Crystal & Symmetry & Method & Double refraction & RI & experiment \\
\hline
NaCaSiO$_4$H & P2$_1$ & r²SCANh, of the electrons alone, at long wavelengths & 0.039 & 1.602 & - \\
Sr4GaON3 & Pbca & r²SCAN, of the electrons alone, at long wavelengths & 0.030 & 2.283 & - \\
K$_3$SbS$_3$ (potassium thioantimonite) & P2$_1$3 & r²SCAN, of the electrons alone, at long wavelengths & 0.000 & 1.923 & - \\
Zn$_2$AgF$_5$ & Cmcm & r²SCAN0, of the electrons alone, at long wavelengths & 0.004 & 1.532 & - \\
schafarzikite-type MgSb$_2$O$_4$ & - & r²SCAN, of the electrons alone, at long wavelengths & 0.081 & 2.050 & - \\
Sr2Ga2O5 & Pbca & r²SCANh, of the electrons alone, at long wavelengths & 0.010 & 1.797 & - \\
GaMgAgSe$_3$ & I$\bar{4}$2d & r²SCAN, of the electrons alone, at long wavelengths & 0.080 & 2.484 & - \\
sulvanite Cu3NbSe4 & P-43m & HSEsol, of the electrons alone, at long wavelengths & 0.000 & 2.498 & - \\
In$_2$BAs$_3$O$_{12}$ & P6$_3$/m & r²SCANh, of the electrons alone, at long wavelengths & 0.013 & 1.707 & - \\
Ca3Ti2O7 & Cmc21 & r²SCANh, of the electrons alone, at long wavelengths & 0.033 & 2.140 & refractive index = 2.16 (at 589 nm, along c) \\
BiTeO4 & Cc & r²SCAN, of the electrons alone, at long wavelengths & 0.163 & 2.310 & - \\
Au$_2$SrO$_4$ & I4$_1$/a & r²SCAN0, of the electrons alone, at long wavelengths & 0.292 & 2.246 & - \\
CuAlSeS & I212121 & B3LYP, of the electrons alone, at long wavelengths & 0.018 & 2.387 & - \\
LaSbS$_3$ & P2$_1$/c & r²SCAN, of the electrons alone, at long wavelengths & 0.119 & 2.656 & - \\
LaTa$_7$O$_{19}$ (lanthanum heptatantalate) & P$\bar{6}$c2 & r²SCANh, of the electrons alone, at long wavelengths & 0.064 & 2.200 & - \\
scandium aluminate perovskite & Pnma & PBE0, of the electrons alone, at long wavelengths & 0.046 & 1.964 & - \\